DFT results

- triclinic Ba2P2TeO9 (P-1): r2SCAN+rVV10 formation energy per atom -2.66 eV atom⁻¹
- orthorhombic calcium hafnium sulfide (Pnma): DFT-r2SCAN formation energy per atom -2.04 eV atom⁻¹
- hexagonal ScPt2B (P6222): DFT-r2SCAN formation energy per atom -1.01 eV atom⁻¹
- rhombohedral TlDyS2 (R-3m): r2SCAN+rVV10 formation energy per atom -1.74 eV atom⁻¹
- tetragonal ReAlGe (I4mm): DFT-r2SCAN formation energy per atom -0.26 eV atom⁻¹
- tetragonal Y5Al3C4 (P4/mbm): DFT-r2SCAN formation energy per atom -0.52 eV atom⁻¹
- CsCl-type ScCo: DFT-r2SCAN formation energy per atom -0.29 eV atom⁻¹
- tetragonal HfVSi (I4/mmm), no spin: DFT-r2SCAN formation energy per atom -0.76 eV atom⁻¹
- tetragonal Ce2Rh4Pt2B (I4/mmm): DFT-r2SCAN formation energy per atom -0.91 eV atom⁻¹
- monoclinic Y3Ni3Ga8 (Cm): DFT-r2SCAN formation energy per atom -0.60 eV atom⁻¹
- Sc5CS4 (C2/m): DFT-r2SCAN formation energy per atom -1.92 eV atom⁻¹
- trigonal Sr2Bi2S5 (P-3m1): rev-vdW-DF2 formation energy per atom -1.22 eV atom⁻¹
- Ba3Hf2O7 (I4/mmm): DFT-r2SCAN formation energy per atom -3.52 eV atom⁻¹
- orthorhombic Sc3RuSi3 (Pnma): DFT-r2SCAN formation energy per atom -0.92 eV atom⁻¹
- Hf4CoAg (P4/mmm): DFT-r2SCAN formation energy per atom -0.17 eV atom⁻¹
- orthorhombic TiMoB2 (Amm2): DFT-r2SCAN formation energy per atom -0.86 eV atom⁻¹